Computed values

r2SCAN+rVV10 gives Ti2Mo2CN(1 0 0) surface (space group I-4m2) (film thickness 4.2 Å) (remark: doubtful: it includes the strain energy of another functional's geometry) a surface energy of 2.13 J/m².

optB86b-vdW gives Sc3GaB5Al3N12 (space group P31m) (remark: doubtful: it includes the strain energy of another functional's geometry) an energy of mixing from ScGa2AlN4 and ScB2AlN4 in the P3m1 structure of -5.092 meV/atom.

PBEsol gives the Si_N defect in ZnN4H8Br2 (space group C2/m) (1-in-8 replacement) a net spin moment of the cell of 1 μB and a largest spin moment on one atom of 0.202 μB.

PBEsol gives the neutral Zr_Si defect in ZrCuSiAs (space group P4/nmm) (32-atom supercell, referenced to the pure elements) a defect formation energy of 2.92 eV.